DFT results

At the r²SCAN level, Cd$_{3}$SeS$_{2}$ (Imm2) shows a lattice parameter along the a axis of 4.215 Å, a b-axis lattice constant of 12.65 Å and a c of 5.958 Å.
According to PET-MAD-S 1.6 (machine-learned potential), a neutral sulfur vacancy in ordered CdS$_{0.5}$Se$_{0.5}$ (R$\bar{3}$m) (28-site supercell, all Δμ = 0 relative to the elemental phases) has a defect formation energy of 2.25 eV.